Simulation summary

formula	symmetry	case	method	density of electronic states g(E) within roughly 0.2 eV on either side of the Fermi level [states/eV per atom]
calcium zinc antimonide (Ca2ZnSb2)	No. 12	under biaxial strain of +2% in the (010) plane	DFT (LDA)	0.131
NbW2S3Se3	No. 156	-	DFT (LDA)	0.311